Simulation summary

rev-vdW-DF2 gives RbAu₂PSe₄ (I222, No. 23) an effective mass of electrons of 0.35 m_e.
WC gives AsNO (Cc, No. 9) (same cell size and shape as PNO) an effective mass of electrons of 0.44 m_e.
r²SCAN+rVV10 gives WSe2 (P-6m2) an effective mass of electrons of 0.53 m_e.
GFN1-xTB (tight binding) predicts that GeSi5 (C222) (+1.5% biaxial strain in the (001) plane) (remark: doubtful) has an effective mass of electrons of 0.34 m_e.
PBEsol gives Cu2InAlS2Se2 (P1) (at 6 GPa) an effective mass of electrons of 0.13 m_e.
r²SCAN gives PZO (PbZrO₃) (P2₁/m, No. 11) (uniaxially strained by +2.4% along [010], zero transverse strain) (remark: doubtful) an effective mass of electrons of 0.63 m_e.
revTPSS predicts that MgHg₂Be₂Te₅ (I-4m2, No. 119) has an effective mass of electrons of 0.11 m_e.
BEEF-vdW predicts that LiHf2N3 (P-3m1) has an effective mass of electrons of 0.66 m_e.
r²SCAN+rVV10 predicts that C₄H₆N₆S₃ (C2/c, No. 15) (remark: doubtful) has an effective mass of electrons of 5.53 m_e.
vdW-DF-cx gives C₇Cl₉N (Fdd2, No. 43) (remark: doubtful) an effective mass of electrons of 4.55 m_e.
r²SCAN gives GaAl₄N₅ (I4/m, No. 87) (-1.5% [100] uniaxial strain) an effective mass of electrons of 0.42 m_e.
PBEsol predicts that Sc₂InGa₂N₅ (R3m, No. 160) has an effective mass of electrons of 0.32 m_e.